Relaxed structures from a DFT study of interstitial Ni at the threading edge (a-type) dislocation in SiC (P63mc)

They can include metastable forms and reference structures, such as a clean host or a free molecule. Learned potentials proposed many of the starting structures, and made any amorphous part.

The defect in the dipole's cell (C240NiSi240, charge +1, net moment 1 μB), relaxed in r2SCAN:
481
Lattice="13.9724 -16.1839 0.0157 16.7774 16.1839 -0.0009 0 0 10.0766" pbc="T T T"
Si 3.012 -3.278 0.006
Si 8.899 -3.336 0.009
Si 11.843 -3.202 0.008
Si 9.936 -0.523 0.006
Si 19.119 -0.27 0.037
Si 23.388 -0.3 0.019
Si 4.056 2.113 0.01
Si 7.644 2.104 0.022
Si 22.57 2.51 0.014
Si 19.819 2.553 0.021
Si 24.189 5.04 0.009
Si 18.186 5.112 0.009
Si 21.189 5.176 0.015
Si 19.656 7.712 0.005
Si 4.806 -0.777 0.077
Si 7.109 -0.803 0.111
C 5.957 -3.481 1.849
C 18.753 -0.121 1.838
C 14.858 -13.965 1.898
C 10.434 -11.256 1.89
C 13.503 -11.276 1.897
C 16.635 -11.306 1.907
C 8.994 -8.61 1.885
C 12.038 -8.61 1.892
C 15.117 -8.588 1.899
C 18.237 -8.549 1.905
C 21.332 -8.517 1.907
C 7.481 -6.022 1.877
C 10.498 -5.972 1.888
C 13.525 -5.908 1.895
C 16.612 -5.843 1.897
C 19.761 -5.691 1.908
C 22.892 -5.712 1.902
C 8.901 -3.37 1.885
C 3.026 -3.274 1.887
C 11.843 -3.228 1.896
C 14.872 -3.167 1.898
C 17.994 -3.054 1.903
C 24.636 -3.072 1.898
C 21.379 -2.827 1.897
C 7.29 -0.759 1.937
C 4.677 -0.686 1.927
C 1.846 -0.496 1.874
C 10.021 -0.543 1.885
C 12.946 -0.454 1.887
C 15.927 -0.389 1.886
C 26.574 -0.415 1.894
C 29.612 -0.447 1.895
C 23.536 -0.315 1.892
C 4.116 2.099 1.896
C 7.504 2.063 1.904
C 10.765 2.219 1.893
C 28.532 2.249 1.891
C 13.862 2.302 1.883
C 25.517 2.304 1.882
C 16.822 2.408 1.866
C 22.576 2.427 1.887
C 19.761 2.504 1.887
C 5.822 4.828 1.892
C 8.974 4.9 1.9
C 12.095 4.983 1.891
C 15.151 5.039 1.883
C 24.188 5 1.884
C 18.169 5.078 1.885
C 21.184 5.102 1.885
C 22.722 7.627 1.88
C 10.465 7.692 1.891
C 13.564 7.7 1.886
C 16.619 7.702 1.885
C 19.656 7.672 1.882
C 21.202 10.202 1.875
C 18.183 10.317 1.883
C 12.062 10.39 1.884
C 15.146 10.369 1.885
C 16.827 13.024 1.886
C 13.779 13.058 1.886
Si 13.229 -14.862 2.525
Si 11.93 -12.164 2.524
Si 15.027 -12.182 2.523
Si 10.502 -9.498 2.525
Si 13.567 -9.496 2.526
Si 16.674 -9.486 2.525
Si 19.791 -9.494 2.524
Si 8.996 -6.873 2.524
Si 5.947 -6.837 2.523
Si 12.025 -6.843 2.525
Si 15.089 -6.788 2.524
Si 18.214 -6.696 2.525
Si 21.325 -6.649 2.525
Si 4.451 -4.262 2.515
Si 7.451 -4.305 2.516
Si 10.413 -4.22 2.522
Si 13.398 -4.125 2.524
Si 16.491 -4.044 2.525
Si 26.153 -4.009 2.528
Si 22.966 -3.868 2.521
Si 19.718 -3.8 2.532
Si 5.974 -1.78 2.511
Si 8.719 -1.624 2.522
Si 3.195 -1.512 2.533
Si 11.551 -1.442 2.52
Si 14.517 -1.381 2.516
Si 28.035 -1.351 2.527
Si 17.564 -1.292 2.515
Si 24.967 -1.303 2.518
Si 21.822 -0.958 2.543
Si 5.722 0.971 2.47
Si 9.274 1.18 2.505
Si 2.383 1.253 2.504
Si 12.418 1.323 2.512
Si 15.442 1.394 2.512
Si 23.971 1.446 2.518
Si 26.951 1.354 2.524
Si 18.347 1.564 2.5
Si 4.216 3.919 2.5
Si 7.419 3.903 2.5
Si 10.585 4.026 2.51
Si 13.671 4.095 2.514
Si 25.66 4.067 2.522
Si 16.686 4.165 2.513
Si 19.696 4.233 2.525
Si 22.651 4.172 2.523
Si 8.926 6.739 2.513
Si 24.229 6.74 2.523
Si 12.03 6.789 2.515
Si 15.099 6.81 2.518
Si 18.137 6.821 2.522
Si 21.184 6.821 2.526
Si 19.669 9.399 2.522
Si 10.477 9.518 2.512
Si 13.591 9.484 2.516
Si 16.647 9.46 2.52
Si 15.27 12.14 2.517
Si 18.275 12.068 2.521
Si 17.079 14.799 2.515
Si 21.132 1.457 2.571
C 5.954 -1.871 4.328
C 13.274 -14.868 4.425
C 11.95 -12.172 4.42
C 15.044 -12.186 4.423
C 10.508 -9.508 4.416
C 13.576 -9.502 4.421
C 16.681 -9.488 4.427
C 19.794 -9.507 4.433
C 8.998 -6.887 4.407
C 12.025 -6.856 4.416
C 5.943 -6.848 4.403
C 15.087 -6.793 4.424
C 18.216 -6.701 4.432
C 21.326 -6.66 4.433
C 4.444 -4.292 4.388
C 7.452 -4.337 4.392
C 10.41 -4.247 4.405
C 13.379 -4.139 4.418
C 16.478 -4.046 4.429
C 26.174 -4.015 4.429
C 22.978 -3.892 4.435
C 19.724 -3.796 4.438
C 8.745 -1.703 4.401
C 3.238 -1.535 4.407
C 11.51 -1.47 4.414
C 14.47 -1.404 4.411
C 28.084 -1.363 4.421
C 17.516 -1.309 4.4
C 25.022 -1.314 4.412
C 21.92 -1.125 4.413
C 5.666 1.054 4.416
C 9.25 1.178 4.422
C 2.42 1.256 4.416
C 12.368 1.309 4.418
C 26.993 1.344 4.419
C 15.39 1.376 4.414
C 24.004 1.424 4.411
C 18.286 1.568 4.401
C 4.219 3.927 4.41
C 7.41 3.876 4.414
C 10.571 4.013 4.414
C 13.652 4.078 4.414
C 25.672 4.054 4.416
C 16.668 4.153 4.41
C 19.677 4.232 4.406
C 22.658 4.169 4.403
C 8.92 6.724 4.417
C 24.231 6.733 4.409
C 12.025 6.777 4.415
C 15.093 6.8 4.412
C 18.129 6.812 4.406
C 21.179 6.812 4.404
C 19.666 9.386 4.4
C 10.479 9.507 4.418
C 13.597 9.476 4.413
C 16.652 9.452 4.407
C 15.294 12.129 4.408
C 18.292 12.057 4.4
C 17.129 14.782 4.41
C 21.128 1.52 4.476
Si 14.889 -13.972 5.046
Si 10.449 -11.265 5.046
Si 13.518 -11.284 5.044
Si 16.641 -11.312 5.039
Si 8.998 -8.618 5.045
Si 12.041 -8.619 5.044
Si 15.118 -8.595 5.043
Si 18.237 -8.565 5.044
Si 21.331 -8.536 5.045
Si 7.477 -6.041 5.043
Si 10.492 -5.989 5.044
Si 13.513 -5.92 5.043
Si 16.602 -5.853 5.045
Si 19.758 -5.72 5.041
Si 22.904 -5.739 5.046
Si 5.952 -3.528 5.046
Si 8.89 -3.427 5.048
Si 3.051 -3.29 5.035
Si 11.811 -3.246 5.042
Si 14.834 -3.18 5.042
Si 17.973 -3.063 5.047
Si 24.672 -3.072 5.046
Si 21.416 -2.913 5.046
Si 4.79 -0.706 5.002
Si 12.874 -0.47 5.046
Si 15.841 -0.39 5.041
Si 26.636 -0.423 5.043
Si 23.595 -0.321 5.024
Si 18.684 -0.103 5.038
Si 7.49 2.019 5.037
Si 4.115 2.111 5.022
Si 10.735 2.212 5.037
Si 28.568 2.239 5.047
Si 13.818 2.289 5.041
Si 25.545 2.291 5.049
Si 16.776 2.405 5.05
Si 5.821 4.812 5.03
Si 8.963 4.874 5.026
Si 12.081 4.97 5.033
Si 15.135 5.031 5.039
Si 24.201 4.997 5.045
Si 18.15 5.08 5.044
Si 21.182 5.092 5.04
Si 22.72 7.62 5.043
Si 10.465 7.675 5.031
Si 13.563 7.693 5.036
Si 16.616 7.7 5.039
Si 19.654 7.667 5.041
Si 21.199 10.188 5.041
Si 18.192 10.311 5.037
Si 12.075 10.384 5.034
Si 15.159 10.363 5.036
Si 16.861 13.015 5.035
Si 13.817 13.053 5.032
Si 7.261 -1.024 5.097
Si 9.947 -0.562 5.063
Si 1.923 -0.507 5.056
Si 29.676 -0.456 5.052
Si 22.618 2.434 5.054
Si 19.71 2.515 5.064
Ni 20.841 -0.108 5.552
C 14.875 -13.966 6.94
C 10.444 -11.25 6.931
C 13.509 -11.271 6.933
C 16.632 -11.303 6.935
C 9.004 -8.588 6.924
C 12.04 -8.6 6.931
C 15.117 -8.584 6.936
C 18.236 -8.565 6.943
C 21.333 -8.532 6.944
C 7.484 -6.007 6.917
C 10.492 -5.953 6.925
C 13.518 -5.899 6.933
C 16.61 -5.843 6.941
C 19.751 -5.722 6.943
C 22.881 -5.713 6.946
C 5.953 -3.504 6.907
C 8.867 -3.355 6.914
C 3.044 -3.286 6.904
C 11.808 -3.221 6.926
C 14.852 -3.162 6.932
C 17.991 -3.062 6.941
C 24.616 -3.059 6.942
C 5.132 -0.787 6.875
C 6.769 -0.81 6.889
C 2.045 -0.511 6.938
C 9.796 -0.548 6.94
C 12.856 -0.464 6.931
C 29.694 -0.453 6.939
C 15.894 -0.407 6.921
C 26.621 -0.42 6.933
C 18.938 -0.303 6.89
C 23.579 -0.334 6.912
C 4.114 2.117 6.925
C 7.58 2.094 6.935
C 10.784 2.234 6.933
C 28.553 2.247 6.935
C 13.862 2.299 6.931
C 25.528 2.303 6.934
C 16.852 2.377 6.933
C 22.632 2.54 6.911
C 19.727 2.59 6.926
C 5.831 4.807 6.931
C 8.99 4.91 6.922
C 12.103 4.992 6.926
C 15.158 5.037 6.926
C 24.207 5.042 6.924
C 18.156 5.114 6.922
C 21.183 5.16 6.908
C 10.467 7.695 6.927
C 13.567 7.707 6.926
C 16.616 7.721 6.921
C 19.65 7.7 6.916
C 22.725 7.659 6.918
C 21.198 10.214 6.913
C 18.186 10.329 6.916
C 12.059 10.401 6.927
C 15.152 10.381 6.923
C 16.855 13.028 6.918
C 13.792 13.065 6.921
C 21.317 -2.837 6.95
Si 4.58 -2.496 7.546
Si 22.358 0.851 7.549
Si 16.529 -13.107 7.568
Si 13.367 -13.048 7.567
Si 11.994 -10.37 7.565
Si 15.086 -10.388 7.564
Si 18.23 -10.423 7.566
Si 8.966 -10.321 7.567
Si 7.489 -7.72 7.565
Si 10.52 -7.709 7.565
Si 13.565 -7.691 7.564
Si 16.659 -7.667 7.564
Si 19.776 -7.599 7.565
Si 22.875 -7.574 7.568
Si 5.957 -5.188 7.564
Si 8.96 -5.101 7.567
Si 11.962 -5.007 7.562
Si 15.016 -4.964 7.562
Si 18.126 -4.883 7.563
Si 24.499 -4.858 7.565
Si 21.31 -4.762 7.57
Si 7.339 -2.548 7.569
Si 10.239 -2.331 7.564
Si 13.244 -2.256 7.561
Si 16.314 -2.196 7.561
Si 26.275 -2.19 7.565
Si 19.495 -2.078 7.567
Si 23.103 -2.077 7.57
Si 3.762 0.341 7.566
Si 8.081 0.339 7.586
Si 0.573 0.446 7.559
Si 11.218 0.456 7.568
Si 14.269 0.522 7.565
Si 25.191 0.544 7.57
Si 28.23 0.48 7.568
Si 17.251 0.625 7.566
Si 20.056 0.939 7.611
Si 5.839 2.933 7.568
Si 9.116 3.099 7.557
Si 12.264 3.2 7.559
Si 27.086 3.173 7.568
Si 15.3 3.267 7.566
Si 24.138 3.318 7.574
Si 18.237 3.399 7.58
Si 21.197 3.477 7.568
Si 7.386 5.786 7.552
Si 10.514 5.872 7.553
Si 13.608 5.924 7.557
Si 22.718 5.949 7.566
Si 16.639 5.975 7.562
Si 19.66 5.989 7.565
Si 21.191 8.504 7.562
Si 12.022 8.603 7.554
Si 15.101 8.612 7.557
Si 18.146 8.588 7.559
Si 19.731 11.154 7.557
Si 13.643 11.286 7.553
Si 16.71 11.26 7.555
Si 18.43 13.899 7.555
Si 15.394 13.959 7.552
C 8.952 -10.32 9.449
C 7.49 -7.707 9.444
C 5.961 -5.157 9.435
C 8.977 -5.083 9.45
C 4.523 -2.481 9.428
C 7.398 -2.505 9.435
C 3.572 0.371 9.434
C 8.28 0.38 9.442
C 11.332 0.48 9.449
C 17.421 0.611 9.436
C 22.046 0.828 9.426
C 20.409 0.865 9.449
C 15.351 3.276 9.445
C 24.096 3.309 9.446
C 18.296 3.377 9.447
C 21.202 3.504 9.434
C 16.658 5.971 9.448
C 19.667 5.997 9.443
C 22.719 5.959 9.442
C 21.196 8.513 9.442
C 15.101 8.616 9.449
C 18.143 8.592 9.446
C 19.718 11.159 9.446
C 13.625 11.293 9.449
C 16.694 11.268 9.449
C 18.379 13.911 9.446
C 15.344 13.967 9.447
C 14.446 -15.724 9.458
C 16.5 -13.096 9.471
C 13.329 -13.038 9.461
C 11.98 -10.363 9.457
C 15.075 -10.379 9.465
C 18.23 -10.42 9.472
C 10.52 -7.701 9.453
C 13.567 -7.679 9.46
C 16.663 -7.658 9.466
C 19.775 -7.582 9.472
C 22.876 -7.563 9.472
C 11.979 -4.989 9.458
C 15.035 -4.949 9.461
C 18.14 -4.866 9.465
C 24.484 -4.852 9.464
C 21.312 -4.747 9.475
C 10.292 -2.305 9.453
C 13.299 -2.237 9.458
C 16.369 -2.178 9.462
C 26.224 -2.184 9.464
C 19.557 -2.055 9.481
C 23.043 -2.081 9.468
C 14.372 0.535 9.451
C 28.143 0.489 9.458
C 25.055 0.55 9.457
C 5.845 2.895 9.466
C 9.152 3.118 9.464
C 12.309 3.216 9.455
C 27.046 3.182 9.452
C 7.388 5.792 9.459
C 10.528 5.885 9.457
C 13.625 5.932 9.451
C 12.022 8.61 9.452
Si 14.826 -13.96 10.085
Si 13.489 -11.264 10.084
Si 16.616 -11.298 10.086
Si 10.425 -11.241 10.083
Si 8.996 -8.581 10.083
Si 12.034 -8.592 10.083
Si 15.111 -8.578 10.082
Si 18.234 -8.561 10.083
Si 21.333 -8.524 10.085
Si 7.483 -5.984 10.082
Si 10.499 -5.945 10.082
Si 13.526 -5.888 10.081
Si 16.616 -5.836 10.079
Si 19.751 -5.723 10.085
Si 22.886 -5.717 10.08
Si 5.953 -3.44 10.064
Si 14.883 -3.148 10.081
Si 18.017 -3.052 10.081
Si 24.594 -3.051 10.081
Si 21.326 -2.881 10.077
Si 1.914 -0.498 10.068
Si 12.942 -0.445 10.079
Si 15.99 -0.386 10.077
Si 26.528 -0.406 10.085
Si 29.612 -0.442 10.086
Si 10.838 2.248 10.079
Si 13.917 2.314 10.074
Si 25.481 2.313 10.081
Si 28.505 2.255 10.082
Si 16.911 2.386 10.07
Si 5.831 4.806 10.07
Si 9.006 4.924 10.076
Si 12.123 5.004 10.075
Si 15.179 5.049 10.076
Si 10.475 7.702 10.071
Si 13.572 7.716 10.073
Si 16.623 7.723 10.078
Si 22.728 7.669 10.082
Si 21.203 10.235 10.079
Si 18.177 10.335 10.078
Si 12.054 10.408 10.068
Si 15.143 10.388 10.074
Si 16.82 13.04 10.076
Si 13.761 13.075 10.072

The defect in the dipole's cell (C240NiSi240, charge +2), relaxed in r2SCAN:
481
Lattice="13.9724 -16.1839 0.0157 16.7774 16.1839 -0.0009 0 0 10.0766" pbc="T T T"
Si 3.011 -3.274 0.005
Si 8.9 -3.335 0.008
Si 11.844 -3.202 0.007
Si 9.941 -0.524 0.008
Si 12.95 -0.447 0.006
Si 23.368 -0.303 0.015
Si 4.051 2.114 0.011
Si 7.643 2.103 0.024
Si 10.838 2.245 0.005
Si 9.004 4.921 0.002
Si 4.808 -0.773 0.076
Si 7.114 -0.803 0.111
C 5.958 -3.477 1.848
C 19.7 2.535 1.845
C 14.849 -13.963 1.899
C 10.427 -11.257 1.887
C 13.498 -11.272 1.897
C 16.63 -11.302 1.907
C 8.991 -8.609 1.882
C 12.036 -8.608 1.891
C 15.118 -8.578 1.899
C 18.234 -8.546 1.906
C 21.33 -8.519 1.909
C 7.479 -6.021 1.875
C 10.499 -5.971 1.886
C 13.528 -5.902 1.894
C 16.622 -5.819 1.897
C 19.76 -5.692 1.909
C 22.897 -5.729 1.905
C 8.906 -3.372 1.883
C 3.025 -3.27 1.887
C 11.849 -3.226 1.895
C 14.88 -3.155 1.896
C 24.63 -3.076 1.9
C 18.027 -2.998 1.889
C 21.397 -2.894 1.903
C 7.301 -0.762 1.935
C 4.68 -0.68 1.927
C 1.841 -0.494 1.875
C 10.032 -0.546 1.887
C 12.965 -0.454 1.892
C 15.961 -0.374 1.894
C 26.552 -0.416 1.898
C 29.601 -0.446 1.896
C 23.49 -0.322 1.913
C 4.107 2.103 1.897
C 7.499 2.062 1.905
C 10.764 2.216 1.896
C 28.521 2.249 1.891
C 13.86 2.302 1.887
C 25.5 2.301 1.878
C 16.818 2.401 1.873
C 22.574 2.441 1.869
C 5.818 4.829 1.894
C 8.971 4.897 1.902
C 12.094 4.98 1.894
C 15.148 5.037 1.886
C 24.182 5.001 1.877
C 18.148 5.092 1.875
C 21.174 5.103 1.873
C 22.718 7.628 1.875
C 10.465 7.686 1.893
C 13.561 7.699 1.888
C 16.611 7.709 1.883
C 19.65 7.676 1.878
C 21.2 10.205 1.873
C 18.18 10.321 1.882
C 12.059 10.388 1.886
C 15.141 10.372 1.885
C 16.823 13.027 1.886
C 13.773 13.059 1.886
Ni 19.633 -0.263 2.145
Si 13.222 -14.86 2.526
Si 11.926 -12.161 2.524
Si 15.022 -12.18 2.523
Si 10.499 -9.496 2.523
Si 13.566 -9.491 2.525
Si 16.671 -9.483 2.526
Si 19.787 -9.495 2.526
Si 8.995 -6.87 2.521
Si 5.945 -6.832 2.52
Si 12.027 -6.84 2.523
Si 15.092 -6.776 2.525
Si 18.212 -6.694 2.526
Si 21.325 -6.658 2.529
Si 4.451 -4.256 2.514
Si 7.452 -4.302 2.514
Si 10.417 -4.219 2.521
Si 13.403 -4.119 2.524
Si 16.495 -4.012 2.526
Si 26.153 -4.012 2.53
Si 22.984 -3.905 2.532
Si 19.721 -3.816 2.534
Si 5.98 -1.774 2.51
Si 8.728 -1.627 2.521
Si 3.196 -1.506 2.533
Si 11.563 -1.441 2.521
Si 14.539 -1.375 2.523
Si 28.024 -1.351 2.528
Si 24.954 -1.31 2.526
Si 17.59 -1.197 2.527
Si 21.815 -1.068 2.499
Si 5.709 0.981 2.473
Si 9.27 1.174 2.506
Si 2.376 1.256 2.505
Si 12.416 1.32 2.517
Si 15.428 1.399 2.522
Si 23.96 1.446 2.517
Si 26.942 1.355 2.523
Si 21.093 1.582 2.501
Si 4.21 3.922 2.502
Si 7.415 3.902 2.502
Si 10.582 4.023 2.513
Si 13.665 4.095 2.519
Si 25.654 4.069 2.519
Si 16.678 4.173 2.522
Si 22.646 4.192 2.518
Si 19.668 4.278 2.516
Si 8.924 6.735 2.516
Si 24.227 6.746 2.519
Si 12.029 6.785 2.518
Si 15.095 6.812 2.52
Si 18.126 6.837 2.519
Si 21.178 6.831 2.52
Si 19.667 9.406 2.52
Si 10.481 9.506 2.516
Si 13.59 9.483 2.517
Si 16.643 9.467 2.519
Si 15.267 12.142 2.518
Si 18.273 12.074 2.52
Si 17.074 14.802 2.515
Si 18.314 1.602 2.563
C 5.957 -1.866 4.327
C 13.267 -14.867 4.425
C 11.944 -12.171 4.419
C 15.039 -12.184 4.423
C 10.505 -9.507 4.413
C 13.574 -9.499 4.42
C 16.678 -9.485 4.428
C 19.791 -9.506 4.434
C 8.996 -6.887 4.404
C 12.026 -6.853 4.414
C 5.942 -6.844 4.4
C 15.091 -6.785 4.424
C 18.216 -6.697 4.432
C 21.325 -6.66 4.435
C 4.444 -4.287 4.386
C 7.453 -4.335 4.39
C 10.413 -4.247 4.404
C 13.385 -4.134 4.417
C 16.486 -4.029 4.425
C 26.165 -4.014 4.431
C 22.962 -3.874 4.442
C 19.722 -3.791 4.437
C 8.753 -1.705 4.401
C 3.237 -1.53 4.407
C 11.522 -1.469 4.415
C 14.499 -1.396 4.416
C 28.07 -1.363 4.422
C 17.582 -1.27 4.413
C 24.99 -1.317 4.416
C 5.658 1.06 4.417
C 9.251 1.176 4.424
C 2.413 1.259 4.416
C 12.374 1.308 4.421
C 26.984 1.343 4.417
C 15.401 1.376 4.421
C 23.999 1.426 4.405
C 21.105 1.482 4.421
C 18.306 1.564 4.437
C 4.214 3.93 4.412
C 7.407 3.875 4.416
C 10.571 4.012 4.417
C 13.653 4.077 4.418
C 16.671 4.147 4.417
C 25.664 4.054 4.413
C 22.641 4.156 4.396
C 19.674 4.251 4.388
C 8.918 6.722 4.419
C 24.224 6.73 4.404
C 12.023 6.776 4.418
C 15.092 6.798 4.414
C 18.125 6.818 4.403
C 21.177 6.818 4.397
C 19.664 9.391 4.397
C 10.474 9.508 4.421
C 13.594 9.476 4.414
C 16.649 9.455 4.406
C 15.288 12.132 4.409
C 18.29 12.061 4.4
C 17.122 14.785 4.41
C 21.794 -1.015 4.482
C 20.79 0.033 4.599
Si 14.885 -13.97 5.047
Si 10.446 -11.262 5.044
Si 13.515 -11.281 5.043
Si 16.638 -11.31 5.041
Si 8.994 -8.617 5.042
Si 12.04 -8.617 5.043
Si 15.118 -8.591 5.043
Si 18.235 -8.566 5.046
Si 21.329 -8.54 5.048
Si 7.477 -6.037 5.041
Si 10.492 -5.989 5.042
Si 13.515 -5.916 5.043
Si 16.605 -5.845 5.044
Si 19.758 -5.727 5.045
Si 5.953 -3.524 5.045
Si 8.893 -3.428 5.048
Si 3.05 -3.285 5.034
Si 11.814 -3.246 5.042
Si 14.839 -3.174 5.043
Si 17.979 -3.05 5.04
Si 4.792 -0.701 5.002
Si 12.887 -0.469 5.049
Si 26.626 -0.422 5.047
Si 23.594 -0.304 5.034
Si 7.487 2.018 5.039
Si 4.11 2.115 5.023
Si 10.735 2.21 5.04
Si 28.565 2.241 5.047
Si 13.82 2.288 5.048
Si 25.547 2.296 5.049
Si 22.62 2.425 5.039
Si 19.704 2.557 5.045
Si 5.817 4.811 5.031
Si 8.96 4.871 5.029
Si 12.079 4.969 5.037
Si 15.132 5.03 5.044
Si 24.193 4.996 5.04
Si 18.143 5.091 5.042
Si 21.179 5.106 5.035
Si 22.718 7.626 5.039
Si 10.461 7.673 5.034
Si 13.56 7.692 5.038
Si 16.611 7.705 5.039
Si 19.65 7.674 5.038
Si 21.198 10.194 5.039
Si 18.19 10.316 5.036
Si 12.071 10.382 5.037
Si 15.156 10.365 5.037
Si 16.858 13.018 5.036
Si 13.811 13.053 5.034
Si 22.899 -5.738 5.05
Si 24.663 -3.077 5.054
Si 21.392 -2.91 5.058
Si 7.269 -1.028 5.098
Si 9.954 -0.563 5.064
Si 1.921 -0.504 5.057
Si 29.67 -0.454 5.053
Si 15.879 -0.387 5.05
Si 18.856 -0.11 5.052
Si 16.78 2.398 5.072
C 14.869 -13.965 6.941
C 10.437 -11.252 6.929
C 13.504 -11.27 6.933
C 16.628 -11.301 6.936
C 8.999 -8.589 6.921
C 12.037 -8.599 6.929
C 15.115 -8.582 6.936
C 18.233 -8.564 6.944
C 21.331 -8.534 6.946
C 7.482 -6.005 6.915
C 10.49 -5.953 6.923
C 13.517 -5.898 6.932
C 16.61 -5.84 6.94
C 19.751 -5.723 6.944
C 22.879 -5.717 6.949
C 5.952 -3.502 6.906
C 8.868 -3.355 6.913
C 3.042 -3.283 6.903
C 11.809 -3.222 6.925
C 14.852 -3.165 6.932
C 17.993 -3.063 6.936
C 24.608 -3.062 6.947
C 5.133 -0.784 6.875
C 6.77 -0.808 6.889
C 2.04 -0.509 6.938
C 9.8 -0.55 6.941
C 12.86 -0.466 6.934
C 29.686 -0.453 6.94
C 15.895 -0.41 6.933
C 26.61 -0.422 6.935
C 18.902 -0.304 6.919
C 23.561 -0.338 6.907
C 4.109 2.119 6.927
C 7.579 2.094 6.937
C 10.786 2.232 6.936
C 28.546 2.246 6.935
C 13.865 2.296 6.937
C 25.521 2.297 6.933
C 22.62 2.523 6.893
C 19.743 2.569 6.9
C 5.828 4.807 6.933
C 8.989 4.908 6.925
C 12.103 4.989 6.929
C 15.16 5.03 6.93
C 24.198 5.038 6.917
C 18.159 5.107 6.917
C 21.18 5.161 6.9
C 10.466 7.693 6.93
C 13.566 7.705 6.928
C 16.615 7.719 6.92
C 19.647 7.701 6.912
C 22.721 7.66 6.913
C 21.196 10.217 6.911
C 18.184 10.332 6.915
C 12.057 10.399 6.929
C 15.149 10.381 6.923
C 16.852 13.029 6.918
C 13.786 13.063 6.922
C 21.31 -2.846 6.952
C 16.856 2.356 6.95
Si 4.579 -2.493 7.545
Si 19.496 -2.066 7.537
Si 20.104 0.885 7.532
Si 16.525 -13.106 7.57
Si 13.363 -13.047 7.567
Si 11.991 -10.369 7.564
Si 15.083 -10.386 7.564
Si 18.227 -10.424 7.567
Si 8.962 -10.321 7.562
Si 7.487 -7.717 7.561
Si 10.517 -7.708 7.562
Si 13.563 -7.69 7.563
Si 16.658 -7.665 7.564
Si 19.774 -7.603 7.566
Si 22.874 -7.58 7.569
Si 5.956 -5.184 7.562
Si 8.959 -5.1 7.566
Si 11.96 -5.007 7.561
Si 15.015 -4.965 7.561
Si 18.126 -4.882 7.559
Si 24.496 -4.864 7.567
Si 21.31 -4.767 7.566
Si 7.34 -2.548 7.569
Si 10.239 -2.332 7.564
Si 13.244 -2.257 7.56
Si 16.312 -2.198 7.557
Si 26.271 -2.194 7.567
Si 23.089 -2.084 7.565
Si 3.76 0.343 7.567
Si 8.083 0.339 7.587
Si 0.57 0.447 7.56
Si 11.221 0.454 7.57
Si 14.275 0.516 7.567
Si 25.18 0.537 7.569
Si 28.224 0.48 7.57
Si 17.282 0.584 7.574
Si 22.342 0.833 7.552
Si 5.837 2.932 7.57
Si 9.115 3.097 7.559
Si 12.264 3.198 7.563
Si 27.082 3.173 7.567
Si 15.304 3.259 7.573
Si 24.131 3.315 7.558
Si 18.242 3.384 7.561
Si 21.196 3.476 7.551
Si 7.384 5.782 7.554
Si 10.513 5.868 7.555
Si 13.607 5.92 7.56
Si 16.637 5.972 7.559
Si 19.657 5.991 7.559
Si 22.715 5.953 7.56
Si 21.189 8.508 7.558
Si 12.021 8.599 7.556
Si 15.098 8.612 7.557
Si 18.143 8.591 7.556
Si 19.73 11.158 7.555
Si 13.641 11.284 7.554
Si 16.708 11.261 7.555
Si 18.428 13.901 7.555
Si 15.39 13.959 7.553
C 8.947 -10.319 9.445
C 7.488 -7.705 9.441
C 5.96 -5.155 9.433
C 8.976 -5.082 9.448
C 4.523 -2.478 9.428
C 7.399 -2.505 9.434
C 3.569 0.372 9.435
C 8.285 0.38 9.443
C 22.044 0.838 9.432
C 20.43 0.884 9.428
C 24.092 3.312 9.433
C 18.289 3.381 9.428
C 21.198 3.513 9.418
C 16.653 5.973 9.444
C 19.661 6.001 9.437
C 22.715 5.963 9.436
C 21.193 8.516 9.439
C 15.097 8.617 9.449
C 18.139 8.595 9.444
C 19.715 11.162 9.444
C 13.621 11.293 9.45
C 16.69 11.27 9.448
C 18.376 13.913 9.446
C 15.338 13.967 9.448
C 14.439 -15.724 9.459
C 16.493 -13.095 9.473
C 13.321 -13.037 9.462
C 11.974 -10.362 9.456
C 15.07 -10.376 9.466
C 18.227 -10.419 9.474
C 10.517 -7.701 9.45
C 13.564 -7.678 9.46
C 16.662 -7.653 9.467
C 19.774 -7.582 9.474
C 22.876 -7.568 9.474
C 11.978 -4.989 9.456
C 15.035 -4.947 9.46
C 18.142 -4.861 9.465
C 24.481 -4.855 9.467
C 21.314 -4.756 9.475
C 10.294 -2.305 9.453
C 13.303 -2.237 9.458
C 16.374 -2.178 9.46
C 26.217 -2.187 9.466
C 19.57 -2.074 9.467
C 23.034 -2.083 9.469
C 11.341 0.478 9.452
C 14.386 0.533 9.457
C 25.038 0.543 9.464
C 28.132 0.488 9.46
C 17.45 0.594 9.473
C 5.842 2.895 9.468
C 9.152 3.116 9.467
C 12.312 3.213 9.459
C 27.037 3.18 9.451
C 15.356 3.27 9.454
C 7.386 5.791 9.461
C 10.527 5.881 9.46
C 13.625 5.929 9.453
C 12.02 8.608 9.454
Si 19.155 -0.28 10.017
Si 19.806 2.565 10.05
Si 14.821 -13.959 10.086
Si 13.485 -11.262 10.084
Si 16.611 -11.296 10.087
Si 10.42 -11.24 10.081
Si 8.993 -8.578 10.079
Si 12.032 -8.591 10.081
Si 15.109 -8.575 10.082
Si 18.23 -8.561 10.084
Si 21.331 -8.529 10.087
Si 7.482 -5.981 10.079
Si 10.498 -5.943 10.081
Si 13.525 -5.886 10.08
Si 16.616 -5.83 10.078
Si 19.749 -5.727 10.084
Si 22.889 -5.728 10.082
Si 5.953 -3.436 10.063
Si 14.883 -3.148 10.078
Si 24.593 -3.057 10.08
Si 18.017 -3.048 10.069
Si 21.335 -2.904 10.065
Si 1.911 -0.496 10.068
Si 15.996 -0.391 10.081
Si 26.521 -0.41 10.087
Si 29.607 -0.442 10.087
Si 13.916 2.311 10.078
Si 25.474 2.312 10.076
Si 28.499 2.255 10.082
Si 16.917 2.382 10.071
Si 22.568 2.521 10.064
Si 5.827 4.805 10.071
Si 12.122 5.001 10.078
Si 15.178 5.048 10.077
Si 24.185 5.046 10.076
Si 18.178 5.119 10.074
Si 21.184 5.185 10.078
Si 10.475 7.697 10.073
Si 13.571 7.714 10.075
Si 16.618 7.728 10.076
Si 19.651 7.719 10.077
Si 22.725 7.676 10.076
Si 21.201 10.24 10.077
Si 18.175 10.339 10.077
Si 12.054 10.405 10.07
Si 15.141 10.39 10.074
Si 16.818 13.042 10.076
Si 13.759 13.074 10.072
